## LaPdSn (Pnma, No. 62)
HSE06 results
calculated VBM–CBM gap: 0.0 eV

## Ca2O6SbSc (P2_1/c, No. 14), (010) facet, 5.6 Å thick
HISS+SOC results
calculated VBM–CBM gap: 4.9 eV